Computed values

Within DFT (r2SCAN), ScTaGe [P4/nmm] is found to have a density of 8.72 g/cm³, an energy relative to competing phases of -8 meV atom⁻¹, a cohesive energy per atom of 5.96 eV atom⁻¹ and an electronic density of states at the Fermi level N(E_F) of 0.45 per eV per atom.
Cu2SiTe3 [Cc] (elements: metals) was studied in DFT (r2SCAN) (remark: another defect is cheaper), where its formation energy E_f of the most favorable swap defect between two different elements equals 1.28 eV.
RbInSe₂ (rubidium indium selenide) [C2/c] was studied in hybrid DFT (HSE06), where its calculated E_g equals 2.5 eV.
an In1 Mg7 Mo1 Sb16 Sn7(101) slab [P1] was studied in r²SCAN+rVV10, where its surface energy per unit area equals 0.6 J m-2.
The (100) surface of La6Ni2Bi [Immm] (no spin) was studied in DFT (r2SCAN), where its work function Φ equals 2.7 eV.
Within DFT (r2SCAN), Ag2 Ba1 O4 Si1 [I222] is found to have a formation energy from the elements of -2.0 eV atom⁻¹.
Ag3 N1 O3 Se1 [R3c] was studied in hybrid DFT (HSE06), where its volume per atom equals 16 Å^3/atom.
Within HSEsol, Ba7 Bi8 Cl40 Ge1 [P2] is found to have a calculated E_g of 3.1 eV.
Within r²SCAN+U+rVV10, Cu15 O8 [C2/m] is found to have a calculated E_g of 0.0 eV.
Al2 Ca3 Hf2 O12 Si1 [I4₁/acd] was studied in DFT (r2SCAN), where its bulk modulus equals 141 GPa.
Within DFT (r2SCAN), ordered Hf₀.₇₅Zr₀.₂₅O₂ [I4̄2m] is found to have a volume per atom of 11 Å^3/atom.
Within DFT (r2SCAN), Hf3ZrNi4 [Imm2] is found to have a bulk modulus of 158 GPa.
As3 Rb1 Sc4 Te2 [R3̄m] was studied in DFT (r2SCAN), where its density equals 4.91 g/cm³, its energy relative to competing phases equals 50 meV atom⁻¹, its cohesive energy per atom equals 4.50 eV atom⁻¹ and its electronic density of states at the Fermi level N(E_F) equals 0.13 per eV per atom.
Ba2ScPaO6 [Fm-3m] was studied in hybrid DFT (HSE06), where its calculated smallest direct gap equals 5.45 eV.
AlGe8 [R-3m] was studied in DFT (r2SCAN), where its formation energy from the elements equals 0.0 eV atom⁻¹.
an O7 S1 Te2(010) slab [Pmn2₁] was studied in r²SCAN+rVV10, where its surface energy per unit area equals 0.4 J m-2.
Co1 Li2 N1 [P3̄m1] was studied in hybrid DFT (HSE06), where its calculated E_g equals 0.8 eV.
Within DFT (r2SCAN), F4 K1 Li1 Mg11 O10 [P3̄m1] is found to have a density of 3.26 g/cm³, an energy relative to competing phases of 34 meV atom⁻¹ and a cohesive energy per atom of 5.04 eV atom⁻¹.
Within r²SCAN+U, Ni1 O8 P2 Ti1 [P2₁/c] is found to have a bulk modulus of 97 GPa.
The (10-1) surface of SmRu2Si2 [P21/m] was studied in DFT (r2SCAN), where its work function Φ equals 3.6 eV.
Within r²SCANh, Y16AgGa15O48 [P-1] (remark: the magnetic order is undecided) is found to have a net magnetic moment μ of 0.0 μB/atom.
Ca3 O4 Zn1 [P1̄] was studied in DFT (r2SCAN), where its formation energy from the elements equals -2.8 eV atom⁻¹.
Co9 Ga8 Sb2 [P1̄] was studied in DFT (r2SCAN), where its bulk modulus equals 158 GPa.
Within DFT (r2SCAN), the (023) surface of Ca4SiS2 [Cmcm] is found to have a work function Φ of 2.8 eV.